Compound, Symmetry, System, Method, Remark, Result
La4Ag3Sn, I4/mmm, "(100) surface, 10.8 Å film", DFT-LDA, -, density of electronic states g(E) within roughly 0.2 eV on either side of the Fermi level 1.142 states/eV per atom
RhAl2, P-62m, -, DFT (PBEsol), -, density of electronic states g(E) within roughly 0.2 eV on either side of the Fermi level 0.292 states/eV per atom
tetragonal PrMnGe, P4/nmm, -, PBEsol+SOC, -, density of electronic states g(E) within roughly 0.2 eV on either side of the Fermi level 2.398 states/eV per atom; maximum site-projected spin moment 1.904 Bohr magnetons; max. abs. orbital moment on a single atom 1.354 Bohr magnetons
monoclinic Ba3Pd3Cu, C2/m, "(001) slab, 14.9 Å thin film", SOGGA, -, density of electronic states g(E) within roughly 0.2 eV on either side of the Fermi level 0.352 states/eV per atom
trigonal Ru2CoNi3, P3m1, "(11-20) slab, 5.2 Å thin film", HSE06 hybrid DFT, -, density of electronic states g(E) within roughly 0.2 eV on either side of the Fermi level 0.333 states/eV per atom; spin polarization ratio near the Fermi energy 18.52 %; maximum site-projected spin moment 2.163 Bohr magnetons
ScZrPtPd, -, "film with its surfaces parallel to the (110) planes, ≈9-Å-thick layer", N12, -, density of electronic states g(E) within roughly 0.2 eV on either side of the Fermi level 0.985 states/eV per atom
tetragonal Li2AuSn2, I41/amd, "(001) slab, 19.6 Å thin film", r2SCAN meta-GGA, doubtful, density of electronic states g(E) within roughly 0.2 eV on either side of the Fermi level 0.352 states/eV per atom
Mn2Ga2Sn, -, "film with its surfaces parallel to the (0001) planes, approximately 15 Å thick, indexed in the ordered unit cell, with Al on the outermost Ga sites", vdW-DF2, -, density of electronic states g(E) within roughly 0.2 eV on either side of the Fermi level 0.749 states/eV per atom; spin polarization ratio near the Fermi energy -23.12 %; maximum site-projected spin moment 2.550 Bohr magnetons
ZrIn2Al, I4/mmm, "(100) surface, 10.3 Å film", WC, doubtful, density of electronic states g(E) within roughly 0.2 eV on either side of the Fermi level 0.630 states/eV per atom
HfTiFeIr, F-43m, -, DFT (PBEsol), -, density of electronic states g(E) within roughly 0.2 eV on either side of the Fermi level 0.607 states/eV per atom; average electron speed at the Fermi level 3.810 10⁵ m/s; spin polarization ratio near the Fermi energy 51.64 %; maximum site-projected spin moment 1.239 Bohr magnetons; polycrystalline shear modulus in the Voigt-Reuss-Hill approximation 67.61 GPa; Hill Young's modulus E_H 182.6 GPa
tetragonal WPt4Cu3, I4/mmm, "(100) slab, 7.8 Å thin film", DFT (PBEsol), -, density of electronic states g(E) within roughly 0.2 eV on either side of the Fermi level 0.737 states/eV per atom
trigonal Ru3RhPt2, P3m1, "(11-20) slab, 8.1 Å thin film", DFT-LDA, -, density of electronic states g(E) within roughly 0.2 eV on either side of the Fermi level 1.541 states/eV per atom
In5Ge, Cmmm, "(010) surface, 8.2 Å film", HSE03, -, density of electronic states g(E) within roughly 0.2 eV on either side of the Fermi level 0.419 states/eV per atom
full-Heusler HfNi2Sn, Fm-3m, "(110) surface, 8.8 Å film", r2SCAN meta-GGA, -, density of electronic states g(E) within roughly 0.2 eV on either side of the Fermi level 0.675 states/eV per atom
orthorhombic Ta2Si, Pnma, "(100) slab, 16.8 Å thin film", DFT-LDA, -, density of electronic states g(E) within roughly 0.2 eV on either side of the Fermi level 0.575 states/eV per atom
Pd3Ag2Sn, P2/m, "(001) surface, 20.8 Å film", r²SCAN+SOC, -, density of electronic states g(E) within roughly 0.2 eV on either side of the Fermi level 0.322 states/eV per atom
CrNbCN, R3m, -, DFT (PBEsol), -, density of electronic states g(E) within roughly 0.2 eV on either side of the Fermi level 0.477 states/eV per atom; average electron speed at the Fermi level 3.082 10⁵ m/s; spin polarization ratio near the Fermi energy 22.67 %; polycrystalline shear modulus in the Voigt-Reuss-Hill approximation 147.9 GPa; Hill Young's modulus E_H 376.4 GPa; elastic tensor component C11 532.8 GPa
tetragonal Mg2IrSi2, P4/mbm, "(100) slab, 9.3 Å thin film", r2SCAN meta-GGA, -, density of electronic states g(E) within roughly 0.2 eV on either side of the Fermi level 0.379 states/eV per atom
rhombohedral MgY3N, R-3c, "(10-10) slab, 7.9 Å thin film", DFT (PBEsol), -, density of electronic states g(E) within roughly 0.2 eV on either side of the Fermi level 0.979 states/eV per atom
tetragonal Fe4Co3Pd, I41/amd, "(110) slab, 10.2 Å thin film", TM, -, density of electronic states g(E) within roughly 0.2 eV on either side of the Fermi level 0.733 states/eV per atom; spin polarization ratio near the Fermi energy -63.87 %; maximum site-projected spin moment 3.020 Bohr magnetons
tetragonal YGeS, P4/nmm, "(100) slab, 11.2 Å thin film", r²SCAN+D3(BJ), -, density of electronic states g(E) within roughly 0.2 eV on either side of the Fermi level 0.362 states/eV per atom
rhombohedral NiCuF6, R-3, "(11-20) slab, 12.2 Å thin film", vdW-DF-cx, doubtful, density of electronic states g(E) within roughly 0.2 eV on either side of the Fermi level 0.453 states/eV per atom; spin polarization ratio near the Fermi energy -14.08 %; maximum site-projected spin moment 1.779 Bohr magnetons
Zr2CoNi, P21/m, -, DFT-LDA, -, density of electronic states g(E) within roughly 0.2 eV on either side of the Fermi level 0.844 states/eV per atom
orthorhombic Cu2HgSiSe2Te2, Fmm2, "(110) slab, 8.9 Å thin film", r2SCAN meta-GGA, -, density of electronic states g(E) within roughly 0.2 eV on either side of the Fermi level 0.720 states/eV per atom
monoclinic ZrTiMo2C4, C2/m, -, r2SCAN meta-GGA, -, density of electronic states g(E) within roughly 0.2 eV on either side of the Fermi level 0.314 states/eV per atom
monoclinic Au6Ag5Sn, C2/m, "(010) slab, 13.1 Å thin film", r²SCAN+SOC, -, density of electronic states g(E) within roughly 0.2 eV on either side of the Fermi level 0.277 states/eV per atom
tetragonal CaMg4Au2, P42/mnm, "(001) slab, 6.7 Å thin film", HSE06 hybrid DFT, doubtful, density of electronic states g(E) within roughly 0.2 eV on either side of the Fermi level 0.431 states/eV per atom
tetragonal Mg2PdSn2, I41/amd, "(001) slab, 4.9 Å thin film", r2SCAN meta-GGA, doubtful, density of electronic states g(E) within roughly 0.2 eV on either side of the Fermi level 0.525 states/eV per atom
monoclinic Ni3Si4, C2/m, "(010) slab, 9.0 Å thin film", DFT (PBEsol), -, density of electronic states g(E) within roughly 0.2 eV on either side of the Fermi level 0.445 states/eV per atom
hexagonal Sc6PtSe2, P-62m, "(10-10) slab, 19.4 Å thin film", r²SCAN+SOC, -, density of electronic states g(E) within roughly 0.2 eV on either side of the Fermi level 1.017 states/eV per atom
tetragonal CaRh2Ge2, I4/mmm, -, r2SCAN meta-GGA, -, density of electronic states g(E) within roughly 0.2 eV on either side of the Fermi level 0.292 states/eV per atom
tetragonal Au5Cu, P4/mmm, "(110) slab, 6.1 Å thin film", r²SCAN+SOC, doubtful, density of electronic states g(E) within roughly 0.2 eV on either side of the Fermi level 0.354 states/eV per atom